Calculated properties

rMS-RPBEl gives YZn4In (Cmmm) (remark: doubtful: it includes the strain energy of another functional's geometry) a ΔHf of -0.28 eV atom⁻¹.

DFT-PBEsol gives orthorhombic AuAgNa2Te2 (Ama2, #40) a ΔHf of -0.48 eV atom⁻¹.